Computed values

When an In atom (bonded to 6 O; 3.31 Å from the defect) at interstitial H (charge +1; as a hydroxyl; nearest metals Zn at 2.3 Å, Ga at 2.4 Å, In at 2.6 Å, Ga at 3.0 Å and In at 3.0 Å) in a-InGaZnO (In:Ga:Zn = 3:2:1) is calculated with DFT (r2SCAN) (remark: not checked against measurements; a learned potential made the glass; without the cell's charged background, about 0.2 eV higher per unit of positive charge; with the core hole its sign may differ), the initial-state In 1s binding-energy shift (relative to its element's mean in the defect-free film) is 0.23 eV and the initial-state In 1s binding-energy shift (relative to the same atom without the defect) is -0.02 eV.
We ran DFT (r2SCAN) on an In atom (neighbours O at 2.11, 2.12, 2.21, 2.21, 2.27 and 2.32 Å; nearest metal Ga at 3.02 Å) in a-InGaZnO (In:Ga:Zn = 1:3:6) (defect-free, quenched sample 6) (remark: not checked against measurements; a learned potential made the glass) and found that its initial-state In 1s binding-energy shift (relative to its element's mean in the defect-free film) is -0.30 eV.
When an In atom (bonded to 5 O; to 6 O without the defect; 3.33 Å from the defect) at interstitial H (charge -1; as a hydroxyl; nearest metals In at 2.5 Å, In at 2.5 Å, In at 2.6 Å, In at 2.9 Å and In at 2.9 Å) in amorphous indium zinc oxide with an atomic In:Zn ratio of 5:1 is calculated with DFT (r2SCAN) (remark: not checked against measurements; a learned potential made the glass; the structure isn't a minimum in HSE06; it may ionize in a larger cell; metals trap two of the electrons, and in HSE06 such forms are almost never as stable as charge +1; includes a lasting rearrangement of the glass; without the cell's charged background, about 0.2 eV higher per unit of positive charge; with the core hole its sign may differ), the initial-state In 1s binding-energy shift (relative to its element's mean in the defect-free film) is 0.05 eV and the initial-state In 1s binding-energy shift (relative to the same atom without the defect) is 0.14 eV.
When an In atom (bonded to 5 O; 3.63 Å from the defect) at an O vacancy with one H 2.3 Å away (charge -1; as H on metal; the missing O was bonded to 2 In and 2 Zn; the metals nearest to the vacant site are Zn at 1.6 Å, In at 1.8 Å, Zn at 1.9 Å, In at 2.3 Å and Ga at 3.4 Å) in amorphous phase of InGaZnO₄ (270 K/ps quench) is calculated with DFT (r2SCAN) (remark: not checked against measurements; a learned potential made the glass; it may ionize in a larger cell; metals trap two of the electrons, and in HSE06 such forms are almost never as stable as charge +1; without the cell's charged background, about 0.2 eV higher per unit of positive charge; with the core hole its sign may differ), the initial-state In 1s binding-energy shift (relative to its element's mean in the defect-free film) is -0.19 eV and the initial-state In 1s binding-energy shift (relative to the same atom without the defect) is -0.13 eV.
We ran DFT (r2SCAN) on an In atom (bonded to 5 O; to 6 O without the defect; 2.75 Å from the defect) at an O vacancy holding two H (charge +2; as one H on metal and a hydroxyl; the missing O was bonded to 2 In and 2 Zn; nearest metals In at 2.1 Å, Zn at 2.1 Å, Zn at 2.4 Å, In at 2.8 Å and Zn at 3.0 Å) in amorphous indium zinc oxide with an atomic In:Zn ratio of 1:2 (remark: not checked against measurements; a learned potential made the glass; without the cell's charged background, about 0.2 eV higher per unit of positive charge; with the core hole its sign may differ) and found that its initial-state In 1s binding-energy shift (relative to its element's mean in the defect-free film) is 0.16 eV and its initial-state In 1s binding-energy shift (relative to the same atom without the defect) is 0.48 eV.
When an In atom (bonded to 6 O; 2.86 Å from the defect) at an O vacancy holding two H (charge +2; as one H on metal and a hydroxyl; the missing O was bonded to 3 In; nearest metals In at 2.2 Å, In at 2.3 Å, In at 2.4 Å, In at 3.2 Å and In at 3.2 Å) in In₂O₃ in the amorphous phase is calculated with DFT (r2SCAN) (remark: not checked against measurements; a learned potential made the glass; without the cell's charged background, about 0.2 eV higher per unit of positive charge; with the core hole its sign may differ), the initial-state In 1s binding-energy shift (relative to its element's mean in the defect-free film) is 0.19 eV and the initial-state In 1s binding-energy shift (relative to the same atom without the defect) is 0.13 eV.
When an In atom (bonded to 5 O; 3.81 Å from the defect) at an O vacancy (charge +2; the missing O was bonded to 1 Ga and 3 Zn; nearest metals Zn at 2.1 Å, Zn at 2.3 Å, Ga at 2.9 Å, Zn at 2.9 Å and Zn at 3.4 Å) in a-InGaZnO (In:Ga:Zn = 1:1:2) is calculated with DFT (r2SCAN) (remark: not checked against measurements; a learned potential made the glass; without the cell's charged background, about 0.2 eV higher per unit of positive charge; with the core hole its sign may differ), the initial-state In 1s binding-energy shift (relative to its element's mean in the defect-free film) is -0.10 eV and the initial-state In 1s binding-energy shift (relative to the same atom without the defect) is -0.01 eV.
When an In atom (bonded to 5 O; 3.64 Å from the defect) at interstitial H (charge -1; as a hydroxyl; nearest metals Ga at 2.4 Å, In at 2.5 Å, In at 2.6 Å, In at 2.6 Å and In at 2.9 Å) in amorphous In-Ga oxide (In:Ga = 2:1) is calculated with DFT (r2SCAN) (remark: not checked against measurements; a learned potential made the glass; it may ionize in a larger cell; metals trap two of the electrons, and in HSE06 such forms are almost never as stable as charge +1; without the cell's charged background, about 0.2 eV higher per unit of positive charge; with the core hole its sign may differ), the initial-state In 1s binding-energy shift (relative to its element's mean in the defect-free film) is 0.10 eV and the initial-state In 1s binding-energy shift (relative to the same atom without the defect) is 0.06 eV.
When an In atom (bonded to 6 O; 2.94 Å from the defect) at an O vacancy with one H 4.2 Å away (charge -1; as H on metal; the missing O was bonded to 2 In and 2 Ga; the metals nearest to the vacant site are In at 1.6 Å, Zn at 1.8 Å, Ga at 1.9 Å, Ga at 3.1 Å and Ga at 3.6 Å) in amorphous In-Ga-Zn oxide (In:Ga:Zn = 2:3:1) is calculated with DFT (r2SCAN) (remark: not checked against measurements; a learned potential made the glass; it may ionize in a larger cell; metals trap two of the electrons, and in HSE06 such forms are almost never as stable as charge +1; without the cell's charged background, about 0.2 eV higher per unit of positive charge; with the core hole its sign may differ), the initial-state In 1s binding-energy shift (relative to its element's mean in the defect-free film) is -0.03 eV and the initial-state In 1s binding-energy shift (relative to the same atom without the defect) is 0.04 eV.
When an In atom (bonded to 4 O and 1 H; to 4 O without the defect; 2.10 Å from the defect) at an O vacancy holding two H (charge 0; as two H on metals; the missing O was bonded to 1 In, 1 Ga and 2 Zn; nearest metals Ga at 1.8 Å, Zn at 2.1 Å, In at 2.4 Å, Zn at 2.6 Å and Ga at 3.3 Å) in amorphous In-Ga-Zn oxide (In:Ga:Zn = 1:1:4) is calculated with DFT (r2SCAN) (remark: not checked against measurements; a learned potential made the glass; with the core hole its sign may differ), the initial-state In 1s binding-energy shift (relative to its element's mean in the defect-free film) is 0.42 eV and the initial-state In 1s binding-energy shift (relative to the same atom without the defect) is -0.11 eV.
We ran DFT (r2SCAN) on an In atom (bonded to 5 O; 2.87 Å from the defect) at an O vacancy (charge 0; the missing O was bonded to 2 In and 2 Zn; nearest metals In at 1.7 Å, Zn at 1.9 Å, Zn at 2.1 Å, In at 2.9 Å and Zn at 3.2 Å) in amorphous indium zinc oxide with an atomic In:Zn ratio of 1:5 (remark: not checked against measurements; a learned potential made the glass; it may ionize in a larger cell; with the core hole its sign may differ) and found that its initial-state In 1s binding-energy shift (relative to its element's mean in the defect-free film) is 0.39 eV and its initial-state In 1s binding-energy shift (relative to the same atom without the defect) is 0.08 eV.
When an In atom (bonded to 5 O; 3.31 Å from the defect) at two interstitial H from a split H2 (charge 0; as one H on metal and a hydroxyl; the metals nearest to either H are In at 1.9 Å, In at 2.0 Å, In at 2.5 Å, In at 2.6 Å and In at 2.7 Å) in a-InGaZnO (In:Ga:Zn = 10:1:1) is calculated with DFT (r2SCAN) (remark: not checked against measurements; a learned potential made the glass; with the core hole its sign may differ), the initial-state In 1s binding-energy shift (relative to its element's mean in the defect-free film) is 0.23 eV and the initial-state In 1s binding-energy shift (relative to the same atom without the defect) is 0.05 eV.